Calculated properties

formula, space group, case, theory, remark, highest phonon wavenumber at q = 0 (without LO–TO splitting) [cm-1]
ordered Zn0.25Hg0.75S, Amm2, constrained to the ZnHg3Se4 lattice, DFT-LDA, without LO-TO splitting, 262